First-principles data

Ge₄Se₃Te, 2D sheet by PET-OMAD-S (machine-learned potential) => ΔE_mix vs. isostructural 2D GeTe and 2D GeSe 2.645 meV per atom